## bare β-Mo2N(001), recoil ejection of Mo from the surface, kick along the outward normal to the Mo atom, which has 2 Mo-N bonds to the surface and lies 0.43 Å below the highest atom, 1.44 nm² cell at 0 K, one trajectory after a recoil of 7.835 eV
r2SCAN molecular dynamics results
kinetic energy of the Mo along the normal (at 14.6 fs): 6.67 eV
kinetic energy of the Mo along the normal (at 27.37 fs): 5.43 eV
kinetic energy of the Mo along the normal (at 44.12 fs): 3.84 eV
kinetic energy of the Mo along the normal (at 63.76 fs): 2.44 eV
kinetic energy of the Mo along the normal (at 89.03 fs): 1.54 eV
kinetic energy of the Mo along the normal (at 122.71 fs): 0.99 eV

## initially bare Mo(110), then modified (added S: 4.8 per nm²), recoil ejection of Mo from the surface, kick along the outward normal to the Mo atom, which has 10 Mo-Mo and 1 Mo-S bonds to the surface and lies 1.83 Å below the highest atom, 0.84 nm² cell at 0 K, one trajectory after a recoil of 7.765 eV
r2SCAN molecular dynamics results
kinetic energy of the Mo along the normal (at 14.6 fs): 6.69 eV
kinetic energy of the Mo along the normal (at 27.32 fs): 5.62 eV
kinetic energy of the Mo along the normal (at 44.01 fs): 4.55 eV
kinetic energy of the Mo along the normal (at 62.56 fs): 3.56 eV
kinetic energy of the Mo along the normal (at 80.07 fs): 2.80 eV
kinetic energy of the Mo along the normal (at 104.26 fs): 2.03 eV